Calculated properties

formula & symmetry & functional & remark & ΔE$_{f}$ [eV atom⁻¹] & experiment \\
\hline
anhydrite II (calcium sulfate) & - & LDA & doubtful: it includes the strain energy of another functional's geometry & -2.61 & formation enthalpy = -1434.1 kJ/mol, or -2.4772 eV/atom (orthorhombic, 298 K) \\
LaOsSi3 & I4mm & mBEEF & - & -0.57 & - \\